| Compound | Case | Method | Remark | Result |
|---|---|---|---|---|
| isolated neutral Li–Zn atom pair | unrestricted formalism, lowest electronic state obtained | scalar-relativistic r2SCAN | - | net number of unpaired spins at a separation of 0.07 Å 3; net number of unpaired spins at a separation of 0.1 Å 3; net number of unpaired spins at a separation of 0.125 Å 3; net number of unpaired spins at a separation of 0.15 Å 3; net number of unpaired spins at a separation of 0.2 Å 3; net number of unpaired spins at a separation of 0.25 Å 3 |
| SiO₂ on Si₀.₇₅Ge₀.₂₅(001) biaxially strained to the Si lattice constant | O atom (bonded to 2 Si at 1.62 to 1.64 Å with an angle of 132°; 3.1 Å from the defect's centre; 2.9 Å into the amorphous SiO2 from the interface) at an O vacancy (charge 0; 0.2 Å into the Si0.75Ge0.25 from the interface) in a stack | PBEsol ΔSCF on HSE06 geometries | atoms' shifts narrowly missed their lab check; one small model of the interface; the alloy is an ordered stand-in | XPS binding-energy shift of O 1s from the same atom's defect-free value 0.03 eV; O 1s ΔBE, initial-state part (with defect minus without, same atom) 0.10 eV; O 1s ΔBE, final-state part (with defect minus without, same atom) -0.07 eV |
| reaction chd(g) → 4 C(s) + 2 CH4(g) | chd: 1,3-cyclohexadiene | optB88-vdW//rev-vdW-DF2 | not checked against measurements | reaction energy without zero-point or thermal corrections -2.65 eV; ΔG at 200 °C with each gas at 1 bar -3.22 eV; ΔG at 300 °C with each gas at 1 bar -3.32 eV; ΔG at 400 °C with each gas at 1 bar -3.42 eV |
| gaseous Ir(EtCp)(CO)2 | - | PBE0-D3(BJ) | - | shortest Ir-C bond length (center to ligand) 1.843 angstrom; r_max(Ir–C), central atom to ligand 2.295 angstrom; IAO atomic charge at the Ir center 0.62 e; net atomic charge of the central iridium atom by Bader partitioning 0.54 e |